Simulation summary

DD-PBE0 on HSE06 geometries gives vanadium on a lattice site in diamond cubic Si (No. 227) (charge -1, spin 1, about Td symmetry, nucleus: Si with 4 Si at 2.34 to 2.36 Å, 3.88 Å from the atom with the most spin, mean of 12 alike) a Voronoi atomic spin population ρ of 0.004 electrons.